Q: What does transition-state theory on RPBE give for a single Mo adatom on Cu(100) with Mn in a quarter of its top layer (remark: not checked against measurements; functionals disagree on its spin; the added element's arrangement is assumed; the prefactor is assumed, and may be tenfold off)?
A: The rate constant kex(25 °C) per path for exchange with a surface atom is 22 s⁻¹, the rate constant kex(100 °C) per path for exchange with a surface atom is 5600 s⁻¹, the rate constant kex(250 °C) per path for exchange with a surface atom is 3.3e+06 s⁻¹ and the rate constant kex(400 °C) per path for exchange with a surface atom is 1.2e+08 s⁻¹.